Relaxed structures from a DFT study of BF3 adsorbed on GaN(0001), with OH on three in four of the top Ga atoms and H2O on the rest

They can include metastable forms and reference structures, such as a clean host or a free molecule. Learned potentials proposed many of the starting structures, and made any amorphous part.

A slab (BF3Ga48H24N48O12), relaxed in r2SCAN+rVV10 with the first 57 atoms held:
136
Lattice="11.0056 0 0 -5.5028 9.5311 0 0 0 29" pbc="T T F"
H 1.828 0.011 5
H -0.904 1.588 5.001
H 1.827 3.166 5.001
H 7.331 3.188 5
H 4.599 4.765 5.001
H 7.33 6.343 5
H 1.828 6.365 5.001
H -0.904 7.942 5.001
H 1.827 9.52 5.001
N 7.339 0.003 6.021
N 4.586 1.588 5.954
N 10.085 1.588 6.021
N 1.836 3.18 6.021
N 7.339 3.174 6.02
N -0.917 4.766 5.954
N 4.582 4.765 6.021
N -3.667 6.357 6.02
N 1.836 6.351 6.021
N -0.921 7.942 6.021
N 4.586 7.942 5.954
N -3.667 9.528 6.02
Ga 3.708 0.068 6.604
Ga 0.917 1.588 6.64
Ga 6.341 1.589 6.604
Ga 3.708 3.109 6.604
Ga -1.795 3.245 6.604
Ga 0.839 4.766 6.604
Ga 6.42 4.765 6.64
Ga -1.795 6.286 6.604
Ga 3.708 6.422 6.604
Ga 0.917 7.942 6.64
Ga 6.342 7.943 6.604
Ga 3.708 9.463 6.603
N 3.668 0 8.56
N 9.171 0 8.56
N 0.917 1.589 8.56
N 6.42 1.589 8.56
N -1.834 3.177 8.56
N 3.668 3.177 8.56
N 0.917 4.766 8.56
N 6.42 4.766 8.56
N -1.834 6.354 8.56
N 3.668 6.354 8.56
N -4.586 7.943 8.56
N 0.917 7.943 8.56
Ga 1.834 0 9.198
Ga 7.337 0 9.198
Ga -0.917 1.589 9.198
Ga 4.586 1.589 9.198
Ga 1.834 3.177 9.198
Ga 7.337 3.177 9.198
Ga -0.917 4.766 9.198
Ga 4.586 4.766 9.198
Ga -3.668 6.354 9.198
Ga 1.834 6.354 9.198
Ga -0.917 7.943 9.198
Ga 4.586 7.943 9.198
N -0.905 1.595 11.125
N 1.832 3.18 11.142
N 7.331 3.162 11.143
N -0.918 4.769 11.137
N 4.589 4.769 11.14
N 7.331 6.341 11.128
N 1.828 6.359 11.146
N 4.584 7.95 11.129
N -3.654 9.528 11.134
N 7.327 0 11.152
N 4.586 1.589 11.161
N -0.908 7.945 11.151
Ga 9.174 0.017 11.765
Ga 0.924 1.577 11.779
Ga 6.415 1.584 11.833
Ga -1.833 3.177 11.777
Ga 3.667 3.183 11.784
Ga 0.91 4.77 11.792
Ga 6.426 4.752 11.789
Ga -1.844 6.354 11.777
Ga 3.667 6.365 11.768
Ga -4.582 7.939 11.759
Ga 0.922 7.942 11.823
Ga -1.829 9.528 11.811
N 9.193 0.031 13.687
N 0.946 1.567 13.706
N -1.831 3.171 13.701
N 3.658 3.209 13.739
N 6.422 4.737 13.728
N 0.905 4.77 13.748
N -1.863 6.351 13.707
N 3.676 6.382 13.709
N -4.581 7.936 13.68
N 6.407 1.576 13.811
N 0.926 7.936 13.791
N -1.82 9.52 13.778
Ga 1.816 3.175 14.309
Ga 4.594 4.79 14.3
Ga 4.604 7.972 14.272
Ga -0.89 1.606 14.361
Ga 4.56 1.611 14.417
Ga 7.366 3.17 14.41
Ga -0.944 4.753 14.351
Ga 1.856 6.341 14.413
Ga 7.313 6.346 14.364
Ga -0.925 7.912 14.354
Ga -3.665 9.504 14.383
Ga 1.883 9.529 14.407
O -0.58 1.809 16.159
O 4.124 1.868 16.184
O 1.773 2.951 16.22
O 7.749 3.24 16.196
O -0.967 5.004 16.183
O 4.68 5.07 16.203
O 2.278 6.14 16.184
O 6.947 6.252 16.171
O -1.017 7.485 16.193
O 4.603 8.213 16.183
O -3.961 9.214 16.169
O 2.424 9.44 16.16
H -1.059 6.432 16.305
H 0.916 2.454 16.431
H 5.519 5.64 16.372
H 3.729 8.746 16.366
H 5.416 8.736 16.43
H 2.611 2.438 16.452
H -1.754 4.556 16.542
H 3.83 5.546 16.453
H 9.623 2.115 16.606
H -3.923 7.122 16.575
H 4.537 1.248 16.8
H 6.992 3.351 16.781
H 1.554 5.946 16.791
H -3.238 9.301 16.807
H 1.717 9.311 16.806
F -0.002 9.331 17.223
B -0.794 8.172 17.492
F -2.01 8.619 18.005
F -0.138 7.325 18.337

A slab (BF3Ga48H24N48O12), relaxed in r2SCAN+rVV10 with the first 57 atoms held:
136
Lattice="11.0056 0 0 -5.5028 9.5311 0 0 0 29" pbc="T T F"
H 1.828 0.011 5
H -0.904 1.588 5.001
H 1.827 3.166 5.001
H 7.331 3.188 5
H 4.599 4.765 5.001
H 7.33 6.343 5
H 1.828 6.365 5.001
H -0.904 7.942 5.001
H 1.827 9.52 5.001
N 7.339 0.003 6.021
N 4.586 1.588 5.954
N 10.085 1.588 6.021
N 1.836 3.18 6.021
N 7.339 3.174 6.02
N -0.917 4.766 5.954
N 4.582 4.765 6.021
N -3.667 6.357 6.02
N 1.836 6.351 6.021
N -0.921 7.942 6.021
N 4.586 7.942 5.954
N -3.667 9.528 6.02
Ga 3.708 0.068 6.604
Ga 0.917 1.588 6.64
Ga 6.341 1.589 6.604
Ga 3.708 3.109 6.604
Ga -1.795 3.245 6.604
Ga 0.839 4.766 6.604
Ga 6.42 4.765 6.64
Ga -1.795 6.286 6.604
Ga 3.708 6.422 6.604
Ga 0.917 7.942 6.64
Ga 6.342 7.943 6.604
Ga 3.708 9.463 6.603
N 3.668 0 8.56
N 9.171 0 8.56
N 0.917 1.589 8.56
N 6.42 1.589 8.56
N -1.834 3.177 8.56
N 3.668 3.177 8.56
N 0.917 4.766 8.56
N 6.42 4.766 8.56
N -1.834 6.354 8.56
N 3.668 6.354 8.56
N -4.586 7.943 8.56
N 0.917 7.943 8.56
Ga 1.834 0 9.198
Ga 7.337 0 9.198
Ga -0.917 1.589 9.198
Ga 4.586 1.589 9.198
Ga 1.834 3.177 9.198
Ga 7.337 3.177 9.198
Ga -0.917 4.766 9.198
Ga 4.586 4.766 9.198
Ga -3.668 6.354 9.198
Ga 1.834 6.354 9.198
Ga -0.917 7.943 9.198
Ga 4.586 7.943 9.198
N -0.915 1.589 11.141
N 1.837 3.172 11.138
N 7.338 3.165 11.148
N -0.914 4.766 11.136
N 4.582 4.779 11.134
N 7.333 6.342 11.131
N 1.831 6.358 11.141
N -0.921 7.941 11.133
N 4.583 7.958 11.144
N -3.665 9.525 11.135
N 7.334 0 11.161
N 4.598 1.597 11.152
Ga 3.676 0.005 11.779
Ga 9.172 0.011 11.812
Ga 0.919 1.58 11.773
Ga 6.423 1.587 11.829
Ga -1.827 3.183 11.795
Ga 3.676 3.189 11.783
Ga 0.917 4.763 11.779
Ga 6.414 4.753 11.779
Ga -1.837 6.349 11.779
Ga 3.668 6.373 11.792
Ga 0.904 7.938 11.793
Ga 6.419 7.931 11.771
N 3.678 0.015 13.712
N 0.935 1.569 13.71
N -1.816 3.186 13.727
N 3.678 3.208 13.725
N 0.923 4.749 13.725
N 6.408 4.74 13.702
N -1.847 6.34 13.714
N 3.665 6.4 13.732
N 0.88 7.927 13.731
N 6.429 7.92 13.712
N 9.168 0.029 13.777
N 6.425 1.579 13.83
Ga 1.847 3.169 14.295
Ga 1.829 6.338 14.346
Ga 7.332 6.324 14.308
Ga -3.653 9.515 14.295
Ga -0.89 1.617 14.403
Ga 4.564 1.608 14.402
Ga 7.364 3.19 14.393
Ga -0.912 4.768 14.399
Ga 4.585 4.801 14.375
Ga -0.957 7.939 14.38
Ga 4.603 7.968 14.404
Ga 1.823 9.488 14.368
O 4.139 1.775 16.17
O -0.454 1.898 16.161
O 1.906 2.97 16.206
O 7.652 3.515 16.181
O -0.748 5.131 16.187
O 4.754 5.074 16.183
O 7.124 6.045 16.22
O 1.893 6.465 16.189
O -1.351 8.022 16.175
O 5.017 8.16 16.188
O 1.837 9.014 16.208
O -3.622 9.266 16.202
H 1.782 7.992 16.331
H 2.76 2.447 16.422
H 7.462 5.095 16.376
H 6.123 5.874 16.358
H -2.784 8.719 16.402
H -4.479 8.78 16.424
H 1.069 2.468 16.451
H 3.968 5.493 16.56
H 1.133 5.993 16.572
H -1.247 7.144 16.577
H -1.034 4.379 16.719
H 4.345 8.576 16.744
H 4.753 1.423 16.827
H 9.901 1.618 16.821
H 7.173 2.942 16.797
F 6.566 1.324 17.441
B 7.392 0.184 17.532
F 8.72 0.605 17.743
F 1.476 8.854 18.496

A slab (BF3Ga48H24N48O12), relaxed in r2SCAN+rVV10 with the first 57 atoms held:
136
Lattice="11.0056 0 0 -5.5028 9.5311 0 0 0 29" pbc="T T F"
H 1.828 0.011 5
H -0.904 1.588 5.001
H 1.827 3.166 5.001
H 7.331 3.188 5
H 4.599 4.765 5.001
H 7.33 6.343 5
H 1.828 6.365 5.001
H -0.904 7.942 5.001
H 1.827 9.52 5.001
N 7.339 0.003 6.021
N 4.586 1.588 5.954
N 10.085 1.588 6.021
N 1.836 3.18 6.021
N 7.339 3.174 6.02
N -0.917 4.766 5.954
N 4.582 4.765 6.021
N -3.667 6.357 6.02
N 1.836 6.351 6.021
N -0.921 7.942 6.021
N 4.586 7.942 5.954
N -3.667 9.528 6.02
Ga 3.708 0.068 6.604
Ga 0.917 1.588 6.64
Ga 6.341 1.589 6.604
Ga 3.708 3.109 6.604
Ga -1.795 3.245 6.604
Ga 0.839 4.766 6.604
Ga 6.42 4.765 6.64
Ga -1.795 6.286 6.604
Ga 3.708 6.422 6.604
Ga 0.917 7.942 6.64
Ga 6.342 7.943 6.604
Ga 3.708 9.463 6.603
N 3.668 0 8.56
N 9.171 0 8.56
N 0.917 1.589 8.56
N 6.42 1.589 8.56
N -1.834 3.177 8.56
N 3.668 3.177 8.56
N 0.917 4.766 8.56
N 6.42 4.766 8.56
N -1.834 6.354 8.56
N 3.668 6.354 8.56
N -4.586 7.943 8.56
N 0.917 7.943 8.56
Ga 1.834 0 9.198
Ga 7.337 0 9.198
Ga -0.917 1.589 9.198
Ga 4.586 1.589 9.198
Ga 1.834 3.177 9.198
Ga 7.337 3.177 9.198
Ga -0.917 4.766 9.198
Ga 4.586 4.766 9.198
Ga -3.668 6.354 9.198
Ga 1.834 6.354 9.198
Ga -0.917 7.943 9.198
Ga 4.586 7.943 9.198
N -0.908 1.598 11.126
N 1.832 3.177 11.141
N 7.33 3.162 11.139
N -0.917 4.769 11.139
N 4.584 4.77 11.136
N 7.334 6.341 11.128
N 1.827 6.361 11.145
N 4.589 7.951 11.131
N -3.658 9.527 11.139
N 4.585 1.587 11.162
N -0.911 7.946 11.155
N 1.825 9.53 11.151
Ga 9.174 0.016 11.765
Ga 0.921 1.578 11.782
Ga 6.416 1.583 11.829
Ga 3.667 3.183 11.783
Ga 9.168 3.179 11.778
Ga 0.914 4.768 11.789
Ga 6.422 4.752 11.779
Ga -1.842 6.352 11.782
Ga 3.666 6.367 11.768
Ga -4.578 7.935 11.771
Ga 0.922 7.944 11.823
Ga -1.833 9.529 11.817
N 9.193 0.03 13.688
N 0.936 1.569 13.71
N 3.659 3.207 13.738
N 9.162 3.178 13.706
N 6.414 4.736 13.707
N 0.913 4.764 13.742
N -1.856 6.347 13.717
N 3.673 6.386 13.707
N -4.574 7.924 13.7
N 6.41 1.572 13.803
N 0.926 7.938 13.791
N -1.83 9.523 13.791
Ga 1.818 3.168 14.312
Ga -0.935 4.747 14.349
Ga 4.594 4.792 14.296
Ga 4.603 7.974 14.278
Ga -0.9 1.609 14.365
Ga 4.565 1.612 14.414
Ga 7.35 3.171 14.401
Ga 1.853 6.34 14.408
Ga 7.316 6.337 14.373
Ga -0.924 7.915 14.352
Ga -3.678 9.509 14.403
Ga 1.886 9.527 14.414
O -0.623 1.859 16.154
O 4.223 1.919 16.193
O 1.855 2.935 16.225
O 7.606 3.352 16.214
O -0.869 5.015 16.173
O 4.63 5.107 16.196
O 2.258 6.169 16.187
O 6.977 6.237 16.185
O -0.994 7.516 16.201
O 4.694 8.23 16.179
O -4.022 9.426 16.2
O 2.421 9.502 16.168
H -1.036 6.491 16.325
H 2.72 2.438 16.43
H 3.767 5.581 16.429
H 5.455 5.676 16.373
H 5.563 8.743 16.372
H 3.87 8.767 16.409
H 1.05 2.412 16.486
H 7.403 5.431 16.521
H 9.546 1.98 16.622
H 6.881 2.996 16.74
H -1.42 4.394 16.665
H 4.546 1.235 16.797
H 1.531 5.925 16.772
H -3.359 8.999 16.767
H 1.714 9.328 16.804
F -0.016 9.341 17.301
B -0.826 8.188 17.524
F -2.062 8.622 17.983
F -0.21 7.318 18.377

A slab (BF3Ga48H24N48O12), relaxed in r2SCAN+rVV10 with the first 57 atoms held:
136
Lattice="11.0056 0 0 -5.5028 9.5311 0 0 0 29" pbc="T T F"
H 1.828 0.011 5
H -0.904 1.588 5.001
H 1.827 3.166 5.001
H 7.331 3.188 5
H 4.599 4.765 5.001
H 7.33 6.343 5
H 1.828 6.365 5.001
H -0.904 7.942 5.001
H 1.827 9.52 5.001
N 7.339 0.003 6.021
N 4.586 1.588 5.954
N 10.085 1.588 6.021
N 1.836 3.18 6.021
N 7.339 3.174 6.02
N -0.917 4.766 5.954
N 4.582 4.765 6.021
N -3.667 6.357 6.02
N 1.836 6.351 6.021
N -0.921 7.942 6.021
N 4.586 7.942 5.954
N -3.667 9.528 6.02
Ga 3.708 0.068 6.604
Ga 0.917 1.588 6.64
Ga 6.341 1.589 6.604
Ga 3.708 3.109 6.604
Ga -1.795 3.245 6.604
Ga 0.839 4.766 6.604
Ga 6.42 4.765 6.64
Ga -1.795 6.286 6.604
Ga 3.708 6.422 6.604
Ga 0.917 7.942 6.64
Ga 6.342 7.943 6.604
Ga 3.708 9.463 6.603
N 3.668 0 8.56
N 9.171 0 8.56
N 0.917 1.589 8.56
N 6.42 1.589 8.56
N -1.834 3.177 8.56
N 3.668 3.177 8.56
N 0.917 4.766 8.56
N 6.42 4.766 8.56
N -1.834 6.354 8.56
N 3.668 6.354 8.56
N -4.586 7.943 8.56
N 0.917 7.943 8.56
Ga 1.834 0 9.198
Ga 7.337 0 9.198
Ga -0.917 1.589 9.198
Ga 4.586 1.589 9.198
Ga 1.834 3.177 9.198
Ga 7.337 3.177 9.198
Ga -0.917 4.766 9.198
Ga 4.586 4.766 9.198
Ga -3.668 6.354 9.198
Ga 1.834 6.354 9.198
Ga -0.917 7.943 9.198
Ga 4.586 7.943 9.198
N -0.916 1.592 11.139
N 4.585 1.595 11.141
N 1.835 3.171 11.14
N 7.339 3.173 11.136
N -0.914 4.767 11.142
N 4.58 4.775 11.138
N 7.342 6.343 11.132
N 1.829 6.358 11.147
N -0.913 7.941 11.143
N 4.584 7.95 11.146
N -3.668 9.528 11.131
N 1.83 9.528 11.158
Ga 3.67 0.001 11.783
Ga 9.175 0.012 11.794
Ga 0.916 1.578 11.784
Ga 6.413 1.597 11.793
Ga -1.831 3.183 11.796
Ga 3.671 3.184 11.787
Ga 0.918 4.76 11.788
Ga 6.416 4.757 11.775
Ga -1.83 6.351 11.793
Ga 3.663 6.365 11.792
Ga -4.577 7.933 11.765
Ga 0.91 7.937 11.815
N 3.67 0.005 13.71
N 0.921 1.566 13.717
N 6.404 1.6 13.747
N -1.831 3.184 13.732
N 3.673 3.199 13.737
N 0.927 4.747 13.733
N 6.411 4.748 13.698
N -1.835 6.346 13.741
N 3.661 6.387 13.743
N -4.566 7.918 13.701
N 9.179 0.018 13.758
N 0.905 7.933 13.778
Ga 7.327 0.008 14.319
Ga 1.839 3.156 14.306
Ga 7.337 6.325 14.312
Ga 4.614 7.957 14.316
Ga -0.904 1.613 14.406
Ga 4.567 1.591 14.382
Ga 7.344 3.174 14.378
Ga -0.911 4.76 14.4
Ga 4.591 4.787 14.368
Ga 1.833 6.336 14.398
Ga -0.947 7.951 14.407
Ga -3.653 9.518 14.357
F 7.361 0.225 16.117
O 4.284 1.697 16.199
O -0.547 1.847 16.186
O 1.959 2.845 16.217
O 7.553 3.406 16.194
O -0.747 5.036 16.204
O 4.773 4.991 16.184
O 7.142 6.005 16.227
O 1.907 6.167 16.233
O 5.02 8.082 16.166
O -1.235 8.163 16.198
O -3.814 9.324 16.191
H 2.82 2.319 16.393
H 7.487 5.064 16.376
H 6.151 5.83 16.373
H 5.906 8.617 16.351
H 1.159 2.321 16.487
H 1.093 5.71 16.517
H -3.025 8.835 16.496
H 4.444 0.843 16.63
H 3.937 5.249 16.597
H 6.839 3.011 16.711
H -0.954 4.23 16.693
H -1.032 7.365 16.703
H 9.725 1.689 16.794
H 4.294 8.141 16.864
H 2.449 7.28 17.259
O 2.989 7.999 17.706
B 2.304 9.128 18.042
F 8.524 0.688 18.335
F 1.036 9.094 18.43
